Calculated properties

We ran PBEsol on S substituting for Mo at the coincidence interface of tetragonal MoSi2(110) with O-terminated α-quartz SiO2(0001) (one solute atom per 1.59 nm², matched at 9:7 surface cells, rotated by 19°, SiO2 strained by 4.4% and 4%) (remark: not checked against measurements; an idealized interface, with no sites tried inside the SiO2; the partner has distorted) and found that its segregation energy from a substitutional site in bulk MoSi2 (negative if bound) (most stable site) is -6.13 eV.